rVV10 gives AsSe2 (C2) a direction-averaged hole mass m_h (harmonic mean) of 0.370 m₀. DFT-r2SCAN gives a neutral thallium antisite on the tellurium site (Tl_Te) in Tl5Te2Br (I4/mcm) (32-atom cell) a calculated largest gap near E_F of 0.486 eV and a calculated ε(lowest unoccupied) − ε(highest occupied) of 0.000 eV. SG4 predicts that RbZnP (P-6m2) has a direction-averaged hole mass m_h (harmonic mean) of 0.235 m₀. DFT-r2SCAN gives an atomically thin sheet of Nb5Se2 (I4/mmm) (1 layer) a work function φ of 4.09 eV. HSEsol predicts that the (10-10) surface of In3P2As (P63mc) (10.9 Å film) has an electron affinity (EA) of 3.99 eV. PET-OMAD-S (machine-learned potential) predicts that the (0 0 1) face of MoSi2 (Pnma) (8.4 Å film) has an E_surf of 2.71 J m-2. PET-OMat-S+D3(BJ) (machine-learned potential) predicts that a sheet of Bi4Sb2S2Te7 (P1) (1 layer) has a cleavage energy E_cl of 0.38 J m-2. HSE12s gives Y3CoTe (P2_1/m) a calculated VBM–CBM gap of 0.00 eV.